## MoWS3Se, two-dimensional crystal, -2% in-plane uniaxial strain perpendicular to the shortest lattice vector
PBEsol results
remark: doubtful
effective mass of electrons: 0.64 m_0

## Hf4S6SeTe [P3m1]
rev-vdW-DF2 results
DOS within ~0.4 eV of EF: 0.200 states/eV per atom

## BiCs4AsO5 [Cm], cell parameters taken from Cs4BiSbO5
HSE06 results
computed minimum direct band gap: 3.581 eV
median photon energy hν for optical transitions: 9.171 eV

## Pd2Cr [Cmcm]
PBEsol results
remark: not the ground state
net magnetization: 0.97 μB per atom

## Ga5Al3P8 [Amm2], -3% uniaxial strain along [001], other dimensions held
GFN1-xTB (tight binding) results
strain energy: 6.480 meV per atom
stress along the uniaxial loading direction (positive for tension): -3.126 GPa

## stannite HgCu2GeS4 [I-42m], (100) in-plane biaxial strain of -1%
PBEsol results
strain energy: 1.039 meV per atom
average in-plane normal stress (+ tensile, − compressive): -0.792 GPa

## FeSc4 [I4/m]
PET-OMat-S (machine-learned potential) results
softest optical mode frequency at q = 0 (negative if unstable): 89.83 cm⁻¹

## UNi2Si2 [I4/mmm]
HISS results
DOS within ~0.4 eV of EF: 0.353 states/eV per atom
highest spin magnetic moment among all atomic sites: 1.918 μB

## NiPd3Fe3Mn [Pmm2]
r2SCAN results
longest Ni bond length in the first coordination shell: 2.740 angstrom

## CsPbI3 (caesium lead iodide) [Cmcm]
B1WC results
computed band-gap energy: 3.19 eV

## VZnHgGa [Amm2]
PBEsol+DMFT results
computed band-gap energy: 0.00 eV

## CrTi2HfC4 [C2/m]
HSE06 results
net magnetization: 0.25 μB per atom

## NbHfC2 [P4/mmm]
PBEsol results
DOS within ~0.2 eV of EF: 0.298 states/eV per atom
mean carrier speed at the Fermi energy: 7.102 10⁵ m/s

## SnSi3Te8 [C2]
HSE06 results
mean atomic volume: 36.3 Å³ per atom

## InAlFe3Si3 [P-1], (001) in-plane biaxial strain of +1%
PBEsol0 results
remark: doubtful
computed minimum direct band gap: 1.643 eV

## Ca2LiNaI6 [R3]
PBEsol results
mh* (harmonic average over directions): 0.734 m_0

## CoPt2Ni5 [Cmmm]
r2SCAN results
remark: doubtful: it includes the strain energy of another functional's geometry
ΔHf: -0.08 eV per atom

## NbW5Ta6 [Immm]
PBEsol results
DOS within ~0.4 eV of EF: 0.848 states/eV per atom

## HfLa2SrO6 [R-3]
LAK results
effective mass of electrons: 0.62 m_0

## PtNi4 [I4/m], +1.6% biaxial strain in the (001) plane
BLYP results
DOS within ~0.2 eV of EF: 1.495 states/eV per atom
spin polarization around the Fermi energy: -74.67 %
highest spin magnetic moment among all atomic sites: 0.645 μB

## VZr8 [I4/mmm]
PBEsol results
mean atomic volume: 20.9 Å³ per atom

## CuPd5 [P4/mmm], cell parameters taken from Pd5Ag
r2SCAN results
average nearest-neighbor distance: 2.731 angstrom
average Cu-site bond length (12 nearest neighbors): 2.714 angstrom

## GaAl2Mn [P63/mmc], ↑↑↓↓
WC results
net magnetization: 0.00 μB per atom

## α-tetrathiafulvalene (C6H4S4)
r2SCAN+D4 results
computed minimum direct band gap: 1.421 eV